Ru substituting for Al at the Σ9 (221)[1-10] symmetric tilt grain boundary in CsCl-type RuAl (most stable site, one antisite atom per 0.80 nm²) was studied in r2SCAN, where its shortest Ru-Ru bond length at the antisite atom equals 2.42 angstrom, its shortest Ru-Al interatomic distance around the antisite equals 2.74 angstrom, its Bader charge of the Ru antisite equals -0.71 e, its m_Ru,antisite (Hirshfeld) equals 0.00 Bohr magnetons and its volume of the Voronoi cell centered on the antisite Ru atom equals 12.9 Å3.